With r²SCAN on HSE06 geometries, we obtain for Hf-site La in ordered Hf₀.₅Zr₀.₅O₂ (Pc, No. 7) (polar orthorhombic phase, Hf and Zr in alternate (001) planes, charge +1, spin 1, about C1 symmetry, nucleus: O with 2 Hf at 2.14 to 2.20 Å, 1 Zr at 2.28 Å and 1 O at 2.31 Å, with the most spin) (remark: a lower, rearranged state exists; the defect's images may have set the spin's place) a ¹⁷O quadrupole coupling constant of -8.24 MHz and a N↑ − N↓ in the atom's Voronoi cell of 0.547 electrons.